Task: estimate the r2SCAN result for interstitial Br in Ru2Al3 (space group I4/mmm) (most stable site, Br next to 2 Al and 4 Ru, host Al displaced off the lattice sites).
Answer: QTAIM atomic charge q(Br) -0.81 e and QTAIM atomic basin volume of Br 16.1 Å³